With DFT (r2SCAN), we obtain for the (110) surface of Mg3ZrPt2 in Pmc21 (11.2 Å film) a surface energy per unit area of 1.48 J/m^2.
With DFT (LDA), we obtain for an YS₂(001) slab in P2₁/c, monoclinic (d_slab = 7.7 Å) (remark: doubtful: it includes the strain energy of another functional's geometry) a surface energy per unit area of 1.02 J/m^2.
With SOGGA, we obtain for neutral Rh(Ta) in TaRh₂Ga in P4/mmm, tetragonal (cell size N_atoms = 32) a near-Fermi-level density of states (DOS, window half-width ≈ 0.4 eV) of 0.504 states/eV per atom.
Calculations on a Mn₃Rh₂Pt(10-10) slab in P-3m1, trigonal (d_slab = 11.1 Å) with hybrid DFT (HSE06) yield an electron work function of 4.18 eV.
Calculations on HgMg₃Te₄ in Pmm2, orthorhombic with PET-OMat-S (machine-learned potential) yield a Debye temperature ΘD from the average sound velocity of 155.2 K.
With HSE03, we obtain for Se(Cl) in KAgRuCl₆ in P312, trigonal (Se doping level: 16.7%) a calculated largest gap near EF of 1.094 eV, a calculated energy of the lowest unoccupied state relative to the highest occupied state of 0.966 eV, a total magnetic moment per cell of 1 μ_B and a maximum site-projected spin moment of 0.978 μ_B.
With hybrid DFT (HSE06), we obtain for LaRu₂Si₂N in I4/mmm, tetragonal a bulk modulus of 189 GPa.
Calculations on an IrAg₂Zn₈(001) slab in Immm, orthorhombic (d_slab = 11.4 Å) with DFT (r2SCAN) yield a mean nearest-neighbour (NN) spacing of 2.569 angstrom, a slab thickness between the outermost nuclei of 10.30 angstrom and a shortest interatomic contact of 2.530 angstrom.
Calculations on the (110) surface of V4Fe5Ga in P4/mmm (4.0 Å film) with DFT (r2SCAN) (remark: doubtful) yield a near-Fermi-level density of states (DOS, window half-width ≈ 0.2 eV) of 0.659 states/eV per atom, a DOS spin polarization near EF of -12.69 % and a maximum site-projected spin moment of 2.282 μ_B.
Calculations on neutral Tiᵢ in ScTi₂VO₆ in R3, rhombohedral (cell size N_atoms = 40) with DFT (r2SCAN) (remark: doubtful) yield a max. displacement of host atoms of 0.298 angstrom.
With HISS, we obtain for a neutral Ge vacancy in GeGa4Se7 in Pc (48-atom cell) a calculated largest gap near EF of 1.671 eV, a total magnetic moment per cell of 2 μ_B and a maximum site-projected spin moment of 0.401 μ_B.
With CHGNet 0.3.0 (machine-learned potential), we obtain for a Eu₂O₂S(11-20) slab in P-3m1, trigonal (d_slab = 5.8 Å) a surface energy per unit area of 0.69 J/m^2.
Calculations on YGaSe₂ in R-3m, rhombohedral with PET-OMat-S (machine-learned potential) yield a C44 of 27.00 GPa, an isotropic Poisson ratio (VRH) of 0.236, an aggregate compressional wave velocity VP of 3.783 km/s, a transverse elastic wave velocity in the polycrystal of 2.224 km/s and a Debye temperature ΘD from the average sound velocity of 245.0 K.
With r²SCAN+SOC, we obtain for the (11-20) surface of HfTa2MoC3 in R3m (6.2 Å film) (remark: doubtful: it includes the strain energy of another functional's geometry) a surface energy per unit area of 3.42 J/m^2.
With hybrid DFT (HSE06), we obtain for an isolated sheet of Mg₂MnI₆ in P-31m, trigonal (2-layer) a conduction band minimum below the vacuum level of 2.85 eV.
Calculations on Br(O) (4-fold site) in 6H-Ba₄Ta₂O₉ in P6₃/m, hexagonal (1/18 substitution) with vdW-DF2 (remark: doubtful: it includes the strain energy of another functional's geometry) yield a substitution energy of 3.22 eV.
With DFT (r2SCAN), we obtain for La(Nb) in C15 NbCo₂ in Fd-3m, cubic (1/8 substitution) a substitution energy of 1.59 eV.
Calculations on SrPtZn in Pnma, orthorhombic with HSE03+SOC yield a near-Fermi-level density of states (DOS, window half-width ≈ 0.4 eV) of 0.307 states/eV per atom.
With vdW-DF2, we obtain for MgBeZn₂Te₄ in Pm, monoclinic a cell volume per atom of 30.9 A^3/atom.
With hybrid DFT (HSE06), we obtain for a (111) slab of CmPd₃ (approx. 7 Å thick, with Pb on the outermost Cm sites) a DOS spin polarization near EF of 3.82 % and a maximum site-projected spin moment of 6.748 μ_B.
Calculations on LaCdGa₃ in F222, orthorhombic with BEEF-vdW yield a cell volume per atom of 22.4 A^3/atom.
Calculations on Li substituting for Si (site 1 of 2) in coesite (SiO2) in C2/c (1 in 8) with GW (G0W0 from r²SCAN) yield a calculated largest gap near EF of 4.135 eV and a calculated energy of the lowest unoccupied state relative to the highest occupied state of 2.363 eV. As measured, undoped SiO2 (quartz, P3121) has a band gap of 9.0 eV (approximate).
Calculations on RbInBiH in R3m, rhombohedral with hybrid DFT (HSE06) yield a calculated largest gap near EF of 0.430 eV and a calculated energy of the lowest unoccupied state relative to the highest occupied state of 0.430 eV.
Calculations on the (010) surface of Pd5Se in C2/m (6.5 Å film) with DFT (LDA) yield an electron work function of 5.32 eV.